Simulation summary

MgO (space group Fm-3m), -1.6% biaxial strain in the (001) plane by GW (G0W0 from LDA) => theoretical band gap 7.40 eV; vs lab value: unstrained MgO (magnesia, Fm-3m): band gap = 7.8 eV